Calculated properties

Task: estimate the DD-r²SCAN result for a defect pair of an O substitutional on N and a Ca substitutional on Al (O_N–Ca_Al) in w-aluminium nitride (most favourable atomic arrangement for each defect charge) (remark: not checked against measurements).
Answer: (+1/0) defect level above the top of the valence band 1.06 eV, shift per unit pressure of the (+1/0) defect level measured from the valence band edge, ET − EV -1 meV/GPa and shift per unit pressure of the (+1/0) trap depth measured from the conduction band edge, EC − ET 44 meV/GPa

Q: What does r²SCAN+rVV10 give for an isolated Ni adatom on Ti(0001) under 1.5% biaxial tensile strain (remark: this method missed its lab check on metal adatoms; the adatom is metastable, as it's lower once it enters or rearranges the surface)?
A: The adatom adsorption energy E_ads (gas-phase atom as zero, negative if bound) is -4.462 eV.

Task: estimate the DFT (r2SCAN) result for a regular Si-Si bond with added OH near the interface of SiO2 on Si0.75Ge0.25(001) strained to Si (within Si₀.₇₅Ge₀.₂₅, 1.6 Å from interface no. 1) (remark: one site in one model; a lower structure may be missing; not checked against measurements).
Answer: EB vs. free OH radical, positive if bound, constant charge +1 4.79 eV, ΔEb (positive if bound) relative to a free OH radical for EF = E_VBM(Si₀.₇₅Ge₀.₂₅) 3.47 eV, binding energy relative to an isolated OH radical (positive if bound), EF at the middle of the Si₀.₇₅Ge₀.₂₅ gap 3.18 eV and binding energy (positive if bound) relative to a free OH radical, Fermi level at the CBM of Si₀.₇₅Ge₀.₂₅ 2.90 eV

Q: What does HSE06 at r²SCAN's lattice give for a defect pair of an O substitutional on P and an O substitutional on P (O_P–O_P) in zinc-blende indium monophosphide (F4̄3m, #216) (charge +2, C2v symmetry, local vibrational mode: the highest of 6, shared by the defect's O and O) (remark: the structure may be metastable in r2SCAN)?
A: The harmonic wavenumber for a supercell of 64 lattice sites with single-k-point sampling is 434 1/cm.

Q: What does r²SCAN+rVV10 give for a 4-layer stack of GaSe in AbbA BccB AbbA BaaB stacking (sites lettered from the bottom, anions in capitals) (remark: not checked against measurements)?
A: The avg. ESP at layer 2 atoms minus avg. ESP at layer 1 atoms (bottom-up numbering) is -11.5 mV, the areal density of electrons transferred upward from layer 1 to layer 2 is 0.62 ×10¹² cm⁻², the avg. ESP at layer 3 atoms minus avg. ESP at layer 2 atoms (bottom-up numbering) is 19.0 mV, the areal density of electrons transferred upward from layer 2 to layer 3 is -0.66 ×10¹² cm⁻², the avg. ESP at layer 4 atoms minus avg. ESP at layer 3 atoms (bottom-up numbering) is -7.9 mV and the areal density of electrons transferred upward from layer 3 to layer 4 is 0.07 ×10¹² cm⁻².

Task: estimate the DFT-PBEsol result for Zr on Al's site at the 1/2⟨110⟩ edge dislocation in Al (Fm-3m) (Burgers vector 1/2⟨110⟩, line along ⟨112⟩, glide plane (111), one defect per 9.8 Å of line).
Answer: distance between Zr and its closest neighboring atom at the core 2.80 angstrom, Löwdin charge on Zr at the dislocation core 0.19 e, distance from the dislocation core center to the most stable site 2.8 angstrom and percentage excess in Voronoi volume at its preferred site in the pristine core 8.0 %

Q: What does B3LYP-D4/C-PCM give for the intermediate in the aqueous cleavage of the Si-O bond of Si(CH3)3-OH (a cluster model of a low-k organosilicate) by water (helped by H3PO4) (3 further explicit waters, etchant at 1 mol/L, associative path; at this point: adduct)?
A: The Si–O distance to the leaving group is 2.114 angstrom.

Q: What does hybrid DFT (HSE06) give for a defect pair of an O substitutional and a Be substitutional (O_C–Be_C) in diamond (carbon) (most favourable atomic arrangement for each defect charge)?
A: The relaxation volume in charge state -2 with the Fermi level at the valence band maximum is 6.1 Å³, the relaxation volume for q = -2, EF at the CBM is 4.4 Å³, the lowest (most negative or least positive) strain derivative of the formation energy among defect orientations, (001) biaxial tension, charge state -2, Fermi level at the valence band maximum is -359 meV/%, the biaxial strain coefficient of the defect formation energy ((001) plane, tensile positive), highest value over all orientations, charge state -2, Fermi energy at the valence-band edge is -232 meV/%, the strain derivative of the defect formation energy for uniaxial stress along [110] (tensile strain positive), charge state -2, EF at the VBM, minimum over defect orientations is -297 meV/% and the max. dE_f/dε over orientations (uniaxial stress ∥ [110], tensile ε > 0, q = -2, EF = E_VBM) is -50 meV/%.

Task: estimate the DFT (r2SCAN) result for an interstitial Si atom (Siᵢ) in ordered In₀.₂₅Al₀.₇₅As (P4̄3m, #215) (ordered alloy).
Answer: minimum Si–Al interatomic distance in charge state +2 2.65 angstrom, minimum Si–Al interatomic distance in charge state 0 2.31 angstrom and minimum Si–Al interatomic distance in charge state -2 2.35 angstrom

Q: What does harmonic transition-state theory on rev-vdW-DF2 give for the reaction Si3H8* + F* → SiH3SiH2SiH2* + HF* on Si-terminated MnP-type RhSi(011) (axes b < a < c) precovered with 10.1 F per nm² (1.58 nm² cell) (remark: this method missed its lab check on clean surfaces' barriers; the surface itself rearranges; the layer rearranges into a lower form than its reference; the layer has a lower arrangement that the search missed; may include a further rebuilding of the surface; only an estimate, as no saddle converged)?
A: The log10(kf/s⁻¹) at 200 °C, per site at unit coverages is -11.9, the log10(kf/s⁻¹) at 300 °C, per site at unit coverages is -7.3 and the log10(kf/s⁻¹) at 400 °C, per site at unit coverages is -4.1.

Q: What does LAK on r²SCAN geometries give for an O atom (bonded to 2 In and 1 Ga; 3.79 Å from the defect) at interstitial H (charge -1; as H on metal; nearest metals Ga at 1.5 Å, Ga at 2.2 Å, Ga at 2.6 Å, Ga at 3.2 Å and Ga at 3.3 Å) in amorphous indium gallium oxide with an atomic In:Ga ratio of 1:5 (remark: such values missed their lab check; a learned potential made the glass; usually not the lowest form at this charge; the sign means little, as η is near 1)?
A: The ¹⁷O quadrupole coupling constant (C_Q) is -3.72 MHz.

Task: estimate the rev-vdW-DF2 result for a single Co adatom on bare hexagonal La2O3(0001) (unreacted with the surface) (remark: the same calculation in r2SCAN+rVV10 missed its lab check).
Answer: adatom adsorption energy vs. free atom, sign chosen so that positive means bound 1.50 eV

Task: estimate the rev-vdW-DF2 result for the elementary step CH₃CCHC(CH₃)O* → CH₃C(O)CHCCH₂* + H* at the Al/Ru-terminated (110) surface of RuAl.
Answer: r(C···H) of the scissile bond in the transition structure 1.56 angstrom, rigid-slab imaginary frequency at the first-order saddle point, given as a positive number 891 1/cm, net charge on the adsorbate at the saddle point (Bader partitioning) -1.11 e and zero-point energy contribution to the forward activation barrier -0.13 eV

Q: What does rev-vdW-DF2 give for Ni(cyclo[C(CHCH3)CHCHCHCH]) adsorbed on Ni/Si-terminated NiSi(010) (axes b < a < c) (remark: a bond is so stretched that an adsorbate may be little more than its pieces)?
A: The net adsorbate charge (Bader partitioning of the electron density) is -1.73 e, the Δφ on adsorption at 1.16 nm² per adsorbate is -0.92 eV and the upper end of the adsorbate's harmonic vibrational spectrum is 3124 1/cm.

Q: What does r²SCAN+rVV10 on rescaled rev-vdW-DF2 geometries give for O migration at Pt(111) (toward the bulk) (14.8 oxygen adatoms per square nanometer (7 per cell), all left on the surface but the most weakly bound, which moves from its best buried site no deeper than 2.15 Å to its best site 2.15 to 4.3 Å deep) (remark: not checked against measurements; a host atom moved far off its site; metastable, as a structure with a displaced host atom lies lower; the saddle leads to a state with a displaced host atom)?
A: The Ea (overall, without ZPE) is 1.92 eV.

Q: What does r²SCAN+rVV10//rev-vdW-DF2 give for SiCH3 adsorbed on Si-terminated TaSi2(10-12) precovered with 11.8 Si per nm² (1.53 nm² cell) (remark: the same calculation in rev-vdW-DF2 missed its lab check on clean surfaces; the surface itself rearranges)?
A: The energy of formation from CH₄(g), SiH₄(g) and H₂(g) is -0.30 eV and the shift in adsorption energy vs. the clean surface (positive if weaker) is 0.26 eV.

Q: What does HISS give for a defect pair of a Mg substitutional on Si and antisite C on the Si sublattice (Mg_Si–C_Si) in 4H-carborundum (hk configuration on the Si sublattice, M = 2 μB (q = 0) and 1 μB (q = -1), metastable geometry in the -1 charge state) (remark: the spin is unsure; such barriers missed their lab check, and real ones can be far lower)?
A: The activation barrier for capture of a hole at charge -1, Marcus model is 0.13 eV.

Q: What does hybrid DFT (HSE06) give for a defect pair of a N substitutional on O and a Mg substitutional on Ti (N_O–Mg_Ti) in anatase (titanium(IV) oxide) (charge 0, spin 1/2, about Cs symmetry, nucleus: N with 1 O at 1.36 Å and 2 Ti at 1.95 to 2.02 Å, part of the defect and with the most spin)?
A: The a_iso(¹⁴N) is 25.9 MHz, the dipolar hyperfine coupling T of ¹⁴N (A∥ = A_iso + 2T) is 35.6 MHz, the spin-up minus spin-down electron count in the atom's Voronoi cell is 0.676 electrons, the s-orbital spin population in the atom's PAW sphere is 0.017 electrons and the integrated p spin density inside the atomic PAW sphere is 0.457 electrons.

Task: estimate the DFT (r2SCAN) result for an O atom (bonded to 1 In, 1 Ga and 2 Zn; 2.99 Å from the defect) at an O vacancy holding one H (charge -1; as H on metal; the missing O was bonded to 2 In and 2 Zn; nearest metals Zn at 1.9 Å, In at 2.1 Å, Zn at 2.7 Å, In at 3.0 Å and Ga at 3.2 Å) in amorphous indium gallium zinc oxide with an atomic ratio of In:Ga:Zn = 1:1:2 (remark: such values missed their lab check; a learned potential made the glass; metals trap two of the electrons, and in HSE06 such forms are almost never as stable as charge +1).
Answer: ¹⁷O quadrupole coupling constant (C_Q) 2.02 MHz and asymmetry parameter η of the electric field gradient tensor 0.52

Q: What does PBEsol ΔSCF on r²SCAN+rVV10 geometries give for a C atom (in a molecule with no bond to the surface; bonded to H, 2 C and Mo; one of 12 alike) of intact adsorbed Mo(C6H6)2 on a-Al₂O₃ functionalized with OH at 7.2 groups/nm² (θ = 0.90 nm⁻²) (remark: its lab check passed, but had no case like this; one small patch, and a learned potential made the glass; the surface is metastable, as it has a lower form)?
A: The binding energy Eb of the carbon 1s level with respect to the vacuum level of the surface without adsorbates (calibrated to one measured line) is 289.33 eV.

Task: estimate the r²SCAN+rVV10 result for the reaction Sn-O + NH3 → Sn-NH2 + H-O of one molecule with one Sn-O bond in amorphous phase of ZnSnO₃ (single typical site, bond length 2.06 Å, first shell of target Sn: 6 O, of leaving O: 2 Zn and 2 Sn, angles to the bond at O: 91°, 98°, 104°) (remark: this method missed its lab check on reaction energies; a learned potential made the glass; other bonds change too; the search is unsure in glasses with a metal; the attacked bond doesn't fully break; includes a lasting rearrangement of the glass).
Answer: energy of reaction from the separated gas molecule and glass, negative when energetically favored 1.37 eV

Task: estimate the r²SCAN+rVV10 on r²SCAN geometries result for an Ir atom inserted into amorphous MgSiO₃ (Fermi level at the middle of the band gap) (remark: not checked against measurements; a learned potential made the glass).
Answer: preferred charge state 0.00 e

Q: What does TASK on r²SCAN geometries give for P-substituted InGaZnO₄ (R3m, 11.1% of the Ga sublattice, 1.4×10²¹ cm⁻³) (crystal with separate Ga and Zn layers, neutral dopants in a periodic supercell, undoped r2SCAN lattice parameters, Cs site symmetry, without SOC) (remark: the same calculation in HSE06 missed its lab check; another form is close in energy, and other methods may prefer it)?
A: The absorption-edge blueshift of the pristine host in the rigid-band approximation (RBA) at equivalent electron doping is 1.798 eV, the Drude effective mass of the dopant-free host with as many conduction electrons, modelled with rigid bands is 0.639 m_e and the unscreened ħω_p (undoped host, rigid bands, same electron concentration) is 2.43 eV.

Task: estimate the r²SCAN ΔSCF on r²SCAN+rVV10 geometries result for a C atom (bonded to N and 3 C) of intact adsorbed Ta(NtBu)(NEt2)3 on clean Si(100)-p(2×2) surface with asymmetric dimers (θ = 0.42 nm⁻²) (remark: its lab check passed, but had no case like this; at best metastable, as a reacted form is lower).
Answer: binding energy Eb of the carbon 1s level with respect to the vacuum level of the surface without adsorbates (calibrated to one measured line) 291.29 eV

Q: What does optB88-vdW//rev-vdW-DF2 give for P(CH3)2 adsorbed on Al/Cu-terminated θ-CuAl2(101) (remark: the same calculation in rev-vdW-DF2 missed its lab check)?
A: The energy of formation from CH₄(g), PH₃(g) and H₂(g) is -0.21 eV.

Q: What does LAK on r²SCAN geometries give for an In atom (bonded to 6 O; 3.83 Å from the defect) at an O vacancy (charge 0; the missing O was bonded to 3 In and 1 Ga; nearest metals In at 1.8 Å, In at 2.0 Å, Ga at 2.1 Å, In at 2.7 Å and Ga at 3.7 Å) in amorphous indium gallium oxide with an atomic In:Ga ratio of 3:1 (remark: such values missed their lab check, which had only other elements; a learned potential made the glass; it may ionize in a larger cell)?
A: The quadrupole coupling constant C_Q of ¹¹⁵In is -166 MHz.

Q: What does r²SCAN+rVV10//rev-vdW-DF2 give for SiI₂N(C(CH₃)(NCH₃))(CH₃)* → SiIN(C(CH₃)(NCH₃))(CH₃)* + I* on the Co/Si-terminated CoSi₂(110) surface (remark: the same calculation in rev-vdW-DF2 missed its lab check)?
A: The Ea from the adsorbed reactant is 0.15 eV.

Task: estimate the PBE0-D3(BJ)/SMD//B3LYP-D4 with no outer waters result for the solution-phase equilibrium C₃H₂O₄²⁻ + [Sr(H₂O)₉]²⁺ ⇌ [Sr(C₃H₂O₄)(H₂O)₇]⁰ + 2 H₂O (solvent: water) (ligand, in any protonation state: malonate) (remark: the same calculation in ωB97M-V/SMD missed its lab check; the method's mean absolute error on like measurements is 10.0 log units).
Answer: log10 of the association constant at 25 °C 7.5

Task: estimate the r²SCAN on HSE06 geometries result for Al on Y's site next to a vacancy of O in cubic Y2O3 (Ia-3) (charge -1, spin 1/2, on the Y site with 6 O at a mean 2.28 Å, about C1 symmetry, nucleus: Al with 2 O at 1.80 to 1.81 Å, part of the defect, 3.31 Å from the atom with the most spin).
Answer: ²⁷Al nuclear quadrupole coupling constant (NQCC) 19.5 MHz and spin-up minus spin-down electron count in the atom's Voronoi cell 0.103 electrons

Q: What does RPBE//rev-vdW-DF2 give for atomic Cl adsorbed on Si-terminated C54-TiSi2(111) precovered with 1.7 C6H6 per nm² (slab area 1.82 × 10⁻¹⁴ cm² per cell) (remark: the same calculation in rev-vdW-DF2 missed its lab check on clean surfaces)?
A: The adsorption energy (negative values indicate binding) is -2.93 eV.

Task: estimate the HSE06 ΔSCF on r²SCAN+rVV10 geometries result for a surface Zr atom (bonded to 6 O, and to O of the adsorbate; 1.3 Å below the adsorbate-free surface's top heavy atom) beside reacted dicobalt hexacarbonyl tert-butylacetylene (rearranged) on hydroxylated (1̄11) surface of monoclinic ZrO₂ with 4.5 bridging OH groups per nm² (θ = 0.75 nm⁻²) (remark: its lab check passed, but had no case like this; other products may be lower; less sure for a transition metal in a compound).
Answer: Zr 3d5/2 CLS relative to the substrate component 0.11 eV

Q: What does r²SCAN+rVV10 with HSE06 band edges give for an interstitial As atom (Asᵢ) in galena (lead sulphide) (chemical potentials referenced to the elemental phases) (remark: a lower state may be missing; not checked against measurements)?
A: The formation energy with the Fermi level at midgap is 2.79 eV and the stable charge state q at midgap EF is 1 e.